Calculated properties

When a pair made of Li incorporated on the Al sublattice and Li incorporated on the Al sublattice in AlN (charge -1, spin 1/2, about C1 symmetry, nucleus: Al with 4 N at 1.85 to 1.95 Å, 1.95 Å from the atom with the most spin) is calculated with HSE06 (remark: the ground state is unsure; the isotropic part lacks core polarization), the principal ²⁷Al hyperfine value (smallest in size) is -5.12 MHz, the principal ²⁷Al hyperfine value (middle in size) is -10.6 MHz and the principal ²⁷Al hyperfine value (largest in size) is -11.3 MHz.